Calculated properties

Formula & Space group & Case & Theory & Magnetic moment [μB per atom] \\
\hline
(001) IrCo$_{6}$Ni$_{5}$ surface & Immm, #71 & d$_{slab}$ = 10.4 Å & r2SCAN meta-GGA & 1.36 \\